First-principles data

bare Cu(100), ordered monolayer of the carboxylic acid C9H18O2 (R-COOH → RCOO* + ½ H2, R = octyl), 4.51 molecules per nm², 2 per cell by BEEF-vdW on rev-vdW-DF2 geometries (remark: this kind of calculation missed its lab check; such changes were mostly too negative) -> work-function modification Δϕ due to the coating -0.81 eV